Simulation summary

yttrium niobate (YNbO4) (P2_1), (100) surface plane, film thickness 15.6 Å by r²SCAN (remark: doubtful: it includes the strain energy of another functional's geometry) => specific surface energy 1.08 J/m^2
CdPb (11-20) (P-6m2), film thickness 5.1 Å by GGA-PBE (remark: doubtful: it includes the strain energy of another functional's geometry) => specific surface energy 0.28 J/m^2
Co3Al4 (001) (C2/m), film thickness 9.0 Å by MACE-MPA-0 (machine-learned potential) => specific surface energy 1.56 J/m^2
ScTaGe4 (110) (F222), film thickness 8.9 Å by GGA-PBE => specific surface energy 1.47 J/m^2